crystal & case & theory & remark & result \\
\hline
an isolated pair of neutral Zn and I atoms & lowest electronic state found, relative to the separate atoms & scalar-relativistic CCSD(T) & not checked against measurements & pair potential V(r) at r = 1.3 Å 44.47 eV; pair potential V(r) at r = 1.4 Å 28.96 eV; pair potential V(r) at r = 1.5 Å 18.70 eV; pair potential V(r) at r = 1.6 Å 11.82 eV; pair potential V(r) at r = 1.8 Å 4.063 eV; pair potential V(r) at r = 2 Å 0.613 eV \\
an isolated pair of neutral H and Ru atoms & lowest electronic state found, relative to the separate atoms & scalar-relativistic ωB97M-V & not checked against measurements & pair potential V(r) at r = 0.05 Å 8339.1 eV; pair potential V(r) at r = 0.07 Å 5215.4 eV; pair potential V(r) at r = 0.1 Å 3046.0 eV; pair potential V(r) at r = 0.125 Å 2108.9 eV; pair potential V(r) at r = 0.15 Å 1529.4 eV; pair potential V(r) at r = 0.2 Å 894.3 eV \\
an isolated pair of neutral Co and Sb atoms & lowest electronic state found, relative to the separate atoms & scalar-relativistic PBE0 & not checked against measurements & pair potential V(r) at r = 0.7 Å 643.1 eV; pair potential V(r) at r = 0.8 Å 395.1 eV; pair potential V(r) at r = 0.9 Å 249.7 eV; pair potential V(r) at r = 1 Å 159.3 eV; pair potential V(r) at r = 1.1 Å 100.1 eV; pair potential V(r) at r = 1.2 Å 63.25 eV \\
an isolated pair of neutral Cu and Cs atoms & lowest electronic state found, relative to the separate atoms & scalar-relativistic PBE0 & not checked against measurements & pair potential V(r) at r = 0.3 Å 9549.3 eV; pair potential V(r) at r = 0.35 Å 6422.5 eV; pair potential V(r) at r = 0.45 Å 3181.8 eV; pair potential V(r) at r = 0.5 Å 2274.8 eV; pair potential V(r) at r = 0.6 Å 1252.7 eV; pair potential V(r) at r = 0.7 Å 738.1 eV \\
free pair of neutral niobium and tantalum atoms & lowest state found, referenced to the free atoms & scalar-relativistic CCSD(T) & not checked against measurements; lacks spin-orbit coupling, which matters here; less sure, as one determinant describes the pair poorly & pair potential V(r) at r = 2 Å -4.230 eV \\
an isolated pair of neutral As and Hf atoms & lowest electronic state found, relative to the separate atoms & scalar-relativistic CCSD(T) & not checked against measurements; lacks spin-orbit coupling, which matters here; less sure, as one determinant describes the pair poorly & pair potential V(r) at r = 1.3 Å 48.00 eV; pair potential V(r) at r = 2.2 Å -3.202 eV \\
free pair of neutral zinc and thallium atoms & lowest state found, referenced to the free atoms & scalar-relativistic ωB97M-V & not checked against measurements & pair potential V(r) at r = 0.8 Å 518.8 eV; pair potential V(r) at r = 0.9 Å 322.6 eV; pair potential V(r) at r = 1 Å 205.7 eV \\
free pair of neutral indium and thallium atoms & lowest state found, referenced to the free atoms & scalar-relativistic PBE0 & not checked against measurements; lacks spin-orbit coupling, which matters here & pair potential V(r) at r = 1.2 Å 144.5 eV; pair potential V(r) at r = 1.3 Å 94.00 eV; pair potential V(r) at r = 1.4 Å 61.02 eV; pair potential V(r) at r = 1.5 Å 39.70 eV; pair potential V(r) at r = 1.6 Å 25.81 eV; pair potential V(r) at r = 1.8 Å 10.64 eV \\